* CoMnS4 in P2_1/c: DFT (r2SCAN) mean local plus induced spin moment per Co atom 1.01 Bohr magnetons, mean local plus induced spin moment per Mn atom 1.01 Bohr magnetons
* Tl2MgCoF6 in Fm-3m: r2SCAN+U mean local plus induced spin moment per Co atom 3 Bohr magnetons
* LiMnInCl6 in P42nm: r2SCAN+U mean local plus induced spin moment per Mn atom 5 Bohr magnetons
* BaCoO2Br in Cmcm: DFT (r2SCAN) mean local plus induced spin moment per Co atom 1.89 Bohr magnetons